DFT results

According to r2SCAN, Li3V3O8 (C2) (no spin) has a crystallographic density D_x of 3.64 g/cm3 and a cohesive energy (E_coh) of 5.45 eV per atom. At the r2SCAN+U level, CoK2O3 (C2/m) shows a crystallographic density D_x of 2.90 g/cm3 and an energy relative to the most stable decomposition products of 32 meV per atom. At the PBE level, CoFeHf2Sb2 (P-4m2) shows a crystallographic density D_x of 10.46 g/cm3, an energy relative to the most stable decomposition products of -113 meV per atom, a cohesive energy (E_coh) of 5.21 eV per atom and a density of states at the Fermi energy of 0.71 per eV per atom. At the r2SCAN+U level, NiReF6 (R-3) shows a crystallographic density D_x of 5.95 g/cm3.